Calculated properties

RPBE on rescaled r²SCAN geometries gives an isolated 1.24 nm thick (010) slab of titanium disilicide [Fddd] (thickness of 18 atomic layers, both outermost layers Si, each 0.72 Å from the subsurface Ti layer as cut, lattice parameters ordered a < b < c) (remark: this method missed its lab check on elements' work functions) a work function of 4.34 eV. r²SCAN predicts that an isolated 0.59 nm thick (001) slab of niobium monoarsenide [I41md] (non-symmetric slab, 4 layers of atoms, niobium-terminated upper face decorated with ordered chlorine adatoms at an areal density of 8.3 nm⁻²) (remark: this method missed its lab check on elements' work functions) has a WF (avg. of top and bottom faces) of 5.32 eV. rev-vdW-DF2 gives layer of O adatoms on the Al-terminated (110) surface of Al3Ti (periodic surface cell of 1.4 square nanometres) (remark: the surface itself rearranges; lies above a mixture of thinner and denser layers in rev-vdW-DF2) a surface work function at 8.6 adsorbates/nm² of 4.85 eV and a surface work function at 10.7 adsorbates/nm² of 4.84 eV. r²SCAN+rVV10 predicts that a pseudomorphic Pd film on the bare Ta-terminated θ-TaN(0001) surface (2 ML) (remark: the slab's magnetism may be an artefact) has a work function Φ of 5.39 eV, a minimum first-layer–substrate Ta distance of 2.70 Å, a q_Bader per atom (first layer) of -0.41 e, an unsigned Hirshfeld spin moment per atom in the outermost layer of 0.00 μB and a d-band centre of the outermost atomic layer, referenced to the Fermi energy of -1.42 eV. rev-vdW-DF2 predicts that SiF adlayer on Si-terminated TaSi2(10-12) (periodic surface cell of 1.53 square nanometres) has a surface work function at 7.9 adsorbates/nm² of 6.08 eV, an average net Bader charge on each adsorbate at 7.9 nm^-2 of -0.14 e, a surface work function at 9.8 adsorbates/nm² of 6.19 eV and an average net Bader charge on each adsorbate at 9.8 nm^-2 of -0.11 e. rev-vdW-DF2 gives an adlayer of dmap on Ni/Si-terminated NiSi(111) (1.54 nm² cell, dmap: 1-dimethylamino-2-propoxide) a surface work function at 2.6 adsorbates/nm² of 3.01 eV, an average net Bader charge on each adsorbate at 2.6 nm^-2 of -0.79 e, a surface work function at 3.9 adsorbates/nm² of 2.98 eV and an average net Bader charge on each adsorbate at 3.9 nm^-2 of -0.84 e. r²SCAN+rVV10 gives pseudomorphic Al on Mo(110) (2 monolayers) a work function Φ of 4.30 eV, a minimum first-layer–substrate Mo distance of 2.67 Å, a q_Bader per atom (first layer) of 0.37 e and an unsigned Hirshfeld spin moment per atom in the outermost layer of 0.00 μB. r²SCAN+rVV10 predicts that pseudomorphic Au on single-layer WS2 (2 ML) has a work function Φ of 5.10 eV, a minimum first-layer–substrate S distance of 2.45 Å, a q_Bader per atom (first layer) of 0.06 e, an unsigned Hirshfeld spin moment per atom in the outermost layer of 0.00 μB and a d-band centre of the outermost atomic layer, referenced to the Fermi energy of -3.43 eV. PBEsol on rescaled r²SCAN geometries predicts that a free-standing [110] nanowire (d = 0.8 nm) of tantalum monoarsenide [I41md] (modeled as a periodic Ta7As7 cell of 14 atoms) (remark: this method missed its lab check on elements' work functions; partly reconstructed from the ideal cut) has a work function of 4.54 eV. r²SCAN+rVV10 predicts that an In atom adsorbed on free-standing graphene containing a divacancy with 4 O-for-C substitutions around its edge (as adsorbed, periodic sheet model with 70 atoms) has a work function of the atom-bearing side of 3.39 eV. rev-vdW-DF2 predicts that one W atom on free-standing monolayer 1H-NbS2 with one S vacancy in the upper face (where it lands from above, in a periodic sheet of 47 atoms) has a work function of the atom-bearing side of 5.80 eV. r²SCAN+rVV10 predicts that V grown pseudomorphically on Au(100) (3 ML) has a work function Φ of 3.68 eV, a minimum first-layer–substrate Au distance of 2.73 Å, a q_Bader per atom (first layer) of 0.51 e, an unsigned Hirshfeld spin moment per atom in the outermost layer of 1.25 μB and a d-band centre of the outermost atomic layer, referenced to the Fermi energy of 0.73 eV. r²SCAN+rVV10 gives Ti grown pseudomorphically on Nb(100) (2 ML) a work function Φ of 3.40 eV, a minimum first-layer–substrate Nb distance of 2.82 Å, a q_Bader per atom (first layer) of 0.49 e, an unsigned Hirshfeld spin moment per atom in the outermost layer of 0.37 μB and a d-band centre of the outermost atomic layer, referenced to the Fermi energy of 1.08 eV. r²SCAN+rVV10 predicts that bare Ni(100) (0.96 nm² cell) has a work function Φ of 5.05 eV. rev-vdW-DF2 gives NH3 adsorbed on Al/Co-terminated CoAl(110) (periodic surface cell of 0.91 square nanometres) (remark: a forced packing, past saturation) a surface work function at 7.7 adsorbates/nm² of 2.67 eV, an average net Bader charge on each adsorbate at 7.7 nm^-2 of -0.09 e, a surface work function at 8.8 adsorbates/nm² of 2.75 eV and an average net Bader charge on each adsorbate at 8.8 nm^-2 of -0.11 e. rev-vdW-DF2 gives an adlayer of atomic H on Al/Rh-terminated RhAl(110) (1.01 nm² cell) a surface work function at 1.0 adsorbates/nm² of 5.06 eV, an average net Bader charge on each adsorbate at 1.0 nm^-2 of -0.34 e, a surface work function at 4.0 adsorbates/nm² of 5.10 eV, an average net Bader charge on each adsorbate at 4.0 nm^-2 of -0.35 e, a surface work function at 5.9 adsorbates/nm² of 5.00 eV and an average net Bader charge on each adsorbate at 5.9 nm^-2 of -0.34 e.